{"compound": "Pt3IrBa2Ge4", "space_group": "P-4m2", "system": "neutral point defect Ba_i, 30-atom cell, μ_i = μ_i(pure element)", "method": "PBEsol", "formation enthalpy [eV]": 3.7}